First-principles data

isolated neutral Cl–Ta atom pair, lowest state found, referenced to the free atoms by scalar-relativistic ωB97M-V (remark: not checked against measurements) → energy relative to the separated atoms at R = 0.7 Å 545.1 eV, energy relative to the separated atoms at R = 0.8 Å 334.4 eV, energy relative to the separated atoms at R = 0.9 Å 207.4 eV
an isolated pair of neutral Sr and Cs atoms, lowest electronic state found, relative to the separate atoms by scalar-relativistic CCSD(T) (remark: not checked against measurements) → energy relative to the separated atoms at R = 4.4 Å -0.037 eV